Simulation summary

Cu₃AsSe₄ in Pmn2₁, (110)-oriented surface by DFT-r2SCAN -> surface energy per unit area 0.22 J/m^2
MgAl₂SiN₄ in Pmn2₁, (230)-oriented surface by DFT-r2SCAN -> surface energy per unit area 2.24 J/m^2